monoclinic Pt5Ni in C2/m was studied in r2SCAN+SOC, where its magnetocrystalline anisotropy constant equals 0.63 MJ/m³, its magneto-crystalline anisotropy energy E_MCA equals 0.35 meV per magnetic atom, its anisotropy field B_a equals 4.7 T, its hardness parameter κ equals 2.66 and its theoretical limit of the magnetic energy product (BH)_max equals 22 kJ/m³.
Within r2SCAN+SOC, monoclinic IrRh5V6 in C2/m is found to have a magnetocrystalline anisotropy constant of 0.20 MJ/m³ and a magneto-crystalline anisotropy energy E_MCA of 0.10 meV per magnetic atom.
Within r2SCAN+SOC, tetragonal CoZr4 in I4/m is found to have a magnetocrystalline anisotropy constant of 0.061 MJ/m³ and a magneto-crystalline anisotropy energy E_MCA of 0.039 meV per magnetic atom.
Within r2SCAN+SOC, tetragonal Ni14CrAs in P4/mmm is found to have a magnetocrystalline anisotropy constant of 0.11 MJ/m³, a magneto-crystalline anisotropy energy E_MCA of 0.0095 meV per magnetic atom and an anisotropy field B_a of 0.88 T.
Within r2SCAN+SOC, tetragonal Al4Cu3Fe in P4/mmm is found to have a magnetocrystalline anisotropy constant of 0.043 MJ/m³ and a magneto-crystalline anisotropy energy E_MCA of 0.027 meV per magnetic atom.
rhombohedral Ni8Mg3Ca in R3m was studied in r2SCAN+SOC, where its magnetocrystalline anisotropy constant equals 0.079 MJ/m³ and its magneto-crystalline anisotropy energy E_MCA equals 0.0099 meV per magnetic atom.
Within r2SCAN+SOC, monoclinic C6H10GdN3O11P2 in C2/c is found to have a magnetocrystalline anisotropy constant of 0.030 MJ/m³ and a magneto-crystalline anisotropy energy E_MCA of 0.065 meV per magnetic atom.
tetragonal CoMoNb6 in I4/mmm was studied in r2SCAN+SOC, where its magnetocrystalline anisotropy constant equals -0.053 MJ/m³ and its magneto-crystalline anisotropy energy E_MCA equals -0.045 meV per magnetic atom.
Within r2SCAN+SOC, tetragonal Zn2Cu4VTi in P4/mmm is found to have a magnetocrystalline anisotropy constant of 0.012 MJ/m³ and a magneto-crystalline anisotropy energy E_MCA of 0.0075 meV per magnetic atom.
MgRhPd14 in Amm2 was studied in r2SCAN+SOC, where its magnetocrystalline anisotropy constant equals 0.17 MJ/m³, its magneto-crystalline anisotropy energy E_MCA equals 0.25 meV per magnetic atom, its anisotropy field B_a equals 1.5 T, its hardness parameter κ equals 1.65 and its theoretical limit of the magnetic energy product (BH)_max equals 15 kJ/m³.
Within r2SCAN+SOC, tetragonal MnAg2AsSe4 in I-4 is found to have a magnetocrystalline anisotropy constant of 0.16 MJ/m³, a magneto-crystalline anisotropy energy E_MCA of 0.20 meV per magnetic atom and an anisotropy field B_a of 1.8 T.
Within r2SCAN+SOC, MnFe2InC in C2/m is found to have a magnetocrystalline anisotropy constant of 0.27 MJ/m³ and a magneto-crystalline anisotropy energy E_MCA of 0.035 meV per magnetic atom.
hexagonal SnCoZr in P-62m was studied in r2SCAN+SOC, where its magnetocrystalline anisotropy constant equals -0.098 MJ/m³ and its magneto-crystalline anisotropy energy E_MCA equals -0.048 meV per magnetic atom.
Co2PdZn8 in Immm was studied in r2SCAN+SOC, where its magnetocrystalline anisotropy constant equals 0.077 MJ/m³ and its magneto-crystalline anisotropy energy E_MCA equals 0.036 meV per magnetic atom.
NbCrSi in Pnma was studied in r2SCAN+SOC, where its magnetocrystalline anisotropy constant equals 0.11 MJ/m³ and its magneto-crystalline anisotropy energy E_MCA equals 0.031 meV per magnetic atom.
monoclinic PtNiFe in C2 was studied in r2SCAN+SOC, where its magnetocrystalline anisotropy constant equals 1.21 MJ/m³, its magneto-crystalline anisotropy energy E_MCA equals 0.15 meV per magnetic atom, its anisotropy field B_a equals 2.4 T, its hardness parameter κ equals 0.98 and its theoretical limit of the magnetic energy product (BH)_max equals 317 kJ/m³.